According to r²SCAN+U, Rb3CoO3 [P63/m] has a mean Bader charge (Rb) of 0.83 e, a mean Bader charge (Co) of 1.28 e and a mean Bader charge (O) of -1.25 e.
According to r²SCAN+rVV10, UY₂Cs₂S₆ [C2/m] has a sizes of spin moments (with spin-orbit coupling, U) of 1.77 μB.
According to r²SCAN+U, VAl₃Ac₄O₁₂ [Im-3m] has an energy above hull of 4 meV/atom, a density of 8.68 g/cm³ and a formation energy with spin-orbit coupling of -3.571 eV/atom.
At the r²SCAN+rVV10 level, MgBr₂·9H₂O [C2/c] shows a shear modulus of 7.4 GPa, a Young's modulus of 19.6 GPa, a Poisson ratio of 0.32, a density of 1.97 g/cm³, a hydrostatic bulk modulus of 16.9 GPa and a universal anisotropy index of 1.1.
According to r2SCAN, HfMgY₂N [P4/mmm] has a volume of 21.3 Å³/atom.
At the r²SCAN+rVV10 level, CuH₃IO₆·H₂O [P2₁2₁2₁] shows an elastic constant (C11) of 93.7 GPa, an elastic constant (C12) of 25.8 GPa, an elastic constant (C13) of 47.4 GPa, an elastic constant (C22) of 50.5 GPa, an elastic constant (C23) of 39.2 GPa and an elastic constant (C33) of 140 GPa.
At the r²SCAN+rVV10 level, Pd₂BaSb₂ [I4/mmm] shows a plasma frequency of 4.99 eV, a rms Fermi velocity of 7.80 ×10⁵ m/s, a resistivity times mean free path of 15.8 ×10⁻¹⁶ Ω m², a lowest plasma frequency of 4.54 eV, a highest plasma frequency of 5.79 eV and a resistivity times mean free path along best axis of 13.0 ×10⁻¹⁶ Ω m².
According to r2SCAN, Zn₉Rh₂La [I4₁/amd] has an elastic constant (C11) of 162 GPa, an elastic constant (C12) of 94.0 GPa, an elastic constant (C13) of 65.4 GPa, an elastic constant (C33) of 188 GPa, an elastic constant (C44) of 38.0 GPa and an elastic constant (C66) of 32.0 GPa.
At the r2SCAN level, SrS₃O₉ [P2₁] shows an electron density of states mass of 17 m_e, an effective density of conduction states at 300 K of 1.8e+21 per cm³, a distance to the next conduction band of 0.00 eV, a hole mass of 12 m_e, a hole density of states mass of 8.3 m_e and an effective density of valence states at 300 K of 6e+20 per cm³.
At the r2SCAN level, Cs2YZn3F12 [R-3m] shows a field gradient Vzz (Cs) of -1.11 ×10²¹ V/m², a field gradient's asymmetry (Cs) of 0.00, a quadrupole coupling size (Cs) of 0.092 MHz, a highest NQR line (Cs) of 0.020 MHz, a field gradient Vzz (Y) of 6.41 ×10²¹ V/m² and a field gradient's asymmetry (Y) of 0.00.
At the r²SCAN shifted to the HSE06 gap level, GaCoSm₃S₇ [P6₃] shows a refractive index at 589 nm (across c) of 2.62 and a refractive index at 589 nm (along c) of 3.05.
At the r2SCAN level, Pd₆BaO₁₂ [C2/m] shows a states at the Fermi level per eV per atom of its element (Ba 5d) of 0.069, a states at the Fermi level per eV per atom of its element (Pd 4d) of 0.52 and a states at the Fermi level per eV per atom of its element (O 2p) of 0.23.
At the r2SCAN level, AlPdIrMn [I-4m2] shows a states at the Fermi level of 0.14 per eV per atom.
According to r2SCAN, Cu2HfTe2Se [C2/m] has a hole mass (along b) of 0.23 m_e, a hole mass (at 30° from c) of 1.8 m_e and a hole mass (at 16° from [101]) of 2.2 m_e.
According to r2SCAN, HfTi2Ir2In3 [Amm2] (remark: metallic, and in good metals electrons carry most of the heat) has a bulk over shear modulus of 2.06, a longitudinal sound speed of 4.62 km/s, a transverse sound speed of 2.51 km/s, a mean sound speed of 2.80 km/s, a Debye temperature of 316 K and a minimum lattice thermal conductivity of 0.77 W/(m K).
At the r2SCAN level, Cu₂Ni₃Ge [Cmmm] shows an interband ε2 (3 eV) of 10 and an interband ε2 (5 eV) of 8.0.
According to r2SCAN, Sn₃PtPd₄La₂ [P-4m2] has a reflectance (450 nm) of 45 %, a reflectance (550 nm) of 52 %, a reflectance (633 nm) of 53 % and a reflectance (650 nm) of 52 %.
At the r²SCAN+rVV10 level, C₆H₆AgClN₄O₄ [P-1] shows a field gradient Vzz (Ag) of -23.8 ×10²¹ V/m², a field gradient's asymmetry (Ag) of 0.08, a field gradient Vzz (Cl) of -0.61 ×10²¹ V/m², a field gradient's asymmetry (Cl) of 0.69, a quadrupole coupling size (Cl) of 1.21 MHz and a highest NQR line (Cl) of 0.653 MHz.
According to r2SCAN, InZnCa₂ [P4/mmm] has an interband ε2 (3 eV) of 7.0 and an interband ε2 (5 eV) of 4.5.
At the r²SCAN+U+rVV10 level, CoMnBr4 [C2/m] shows an electron mass (along b) of 8.7 m_e and an electron mass (along c) of 13 m_e.
At the HSE06 level, Ni3VSe4 [P-43m] shows a sizes of the largest moments within atomic spheres (Ni) of 0.95 μB and a sizes of the largest moments within atomic spheres (V) of 0.13 μB.
In the lab, CeS (Fm-3m) shows a density of 5.88 g/cm³ (293 K) and a bulk modulus of 82 GPa (static compression). According to r2SCAN, CeS [Fm-3m] has a shear modulus of 44.9 GPa, a Young's modulus of 112 GPa, a Poisson ratio of 0.25, a density of 5.84 g/cm³, a hydrostatic bulk modulus of 75.2 GPa and a universal anisotropy index of 2.0.
At the r2SCAN level, YNi2Sn [P63/mmc] shows a states at the Fermi level per eV per atom of its element (Y 4d) of 0.58, a states at the Fermi level per eV per atom of its element (Ni 3d) of 0.39, a states at the Fermi level per eV per atom of its element (Sn 5s) of 0.018 and a states at the Fermi level per eV per atom of its element (Sn 5p) of 0.47.
According to r2SCAN, Al₃CuPd₄La₂ [P-4m2] has an interband ε2 (0.5 eV) of 92, an interband ε2 (0.75 eV) of 48, an interband ε2 (1 eV) of 33, an interband ε2 (1.25 eV) of 22, an interband ε2 (1.5 eV) of 16 and an interband ε2 (2 eV) of 11.
According to r2SCAN, the Mössbauer hyperfine parameters of 197Au in AuNi₄Yb [F-43m] has a quadrupole splitting (Au) of 0.00 mm/s.
According to r2SCAN, HoLiF₄ [I4₁/a] has a hole mass (in the ab plane) of 15 m_e and a hole mass (along c) of 6.5 m_e.
At the r²SCAN+rVV10 level, RhCa₆Sb₂ [P-62m] shows a nearest neighbours (Ca–Rh) of 2.99 Å and a nearest neighbours (Ca–Sb) of 3.18 Å.
According to r2SCAN, NiCuSr₂N₂ [Pmmm] has a mean interband ε2 from 800 to 2500 nm of 3.4.
According to r2SCAN, Pr6Fe13Hg [I4/mcm] has a mean Bader basin volume (Pr) of 25.8 Å³, a mean Bader basin volume (Fe) of 15.1 Å³ and a mean Bader basin volume (Hg) of 39.5 Å³.
According to r2SCAN, In₂MgSr₂ [C2/m] has an elastic constant (C46) of 1.7 GPa.
According to r2SCAN, RuMnNbGe [F-43m] has a shear modulus of 111 GPa, a Young's modulus of 290 GPa, a Poisson ratio of 0.30, a density of 9.68 g/cm³, a hydrostatic bulk modulus of 247 GPa and a universal anisotropy index of 0.01.
At the r²SCAN+rVV10 level, PaHBr₂ [P6₃/mmc] shows a wavelength (dip in reflectance) of 560 nm and a reflectance (dip in reflectance) of 7 %.